## clean Rh(111) surface, reacted AsH3 (split into As (on Rh) and 3 × H (on Rh)), at a coverage of 1.01/nm²
r2SCAN on r2SCAN+rVV10 geometries results
remark: other products may be lower
work function with the adsorbate: 5.10 eV

## clean Ir(111) surface, reacted Cr(CO)6 (split into C4CrO4 (on Ir) and 2 × CO (on Ir)), at a coverage of 0.98/nm²
r2SCAN on r2SCAN+rVV10 geometries results
remark: other products may be lower
work function with the adsorbate: 6.01 eV